crystal	symmetry	system	theory	result
demicheleite-(Cl) (BiSCl)	Pnma	compare: mixture	RPBE against the same mixture	E$_{RPBE}$(compound) − E$_{RPBE}$(competing-phase mixture) -28 meV per atom
As4 Cs2 Mg3 Si1	C222	-	r²SCAN	volumetric mass density 3.86 g/cm^3; energy above the convex hull of competing phases -23 meV per atom; atomisation energy per atom 2.99 eV/atom